Nb3MoS8 (Pm, #6) by DFT (r2SCAN) -> superconducting gap variation over the Fermi surface (r2SCAN) 138 %, clean-limit coherence length (r2SCAN) 7 nm, defect-free London length λL with the r2SCAN functional 153 nm, λ⟨ω²⟩ (r2SCAN) 514 meV², ω_log (r2SCAN) 13.2 meV
Zr6ON5 (C2/m, #12) by DFT (r2SCAN) -> superconducting gap variation over the Fermi surface (r2SCAN) 39 %, clean-limit coherence length (r2SCAN) 23 nm, defect-free London length λL with the r2SCAN functional 45 nm, λ⟨ω²⟩ (r2SCAN) 1269 meV², ω_log (r2SCAN) 26.8 meV, clean-limit depairing current density 219 MA/cm²
YZrN2 (R-3m) by DFT (r2SCAN) -> superconducting gap variation over the Fermi surface (r2SCAN) 41 %, clean-limit coherence length (r2SCAN) 461 nm, defect-free London length λL with the r2SCAN functional 39 nm, λ⟨ω²⟩ (r2SCAN) 909 meV², ω_log (r2SCAN) 37.5 meV
MgZn2-type TmRu2 by DFT (r2SCAN) -> superconducting gap variation over the Fermi surface (r2SCAN) 62 %, clean-limit coherence length (r2SCAN) 28 nm, defect-free London length λL with the r2SCAN functional 67 nm, λ⟨ω²⟩ (r2SCAN) 220 meV², ω_log (r2SCAN) 13.3 meV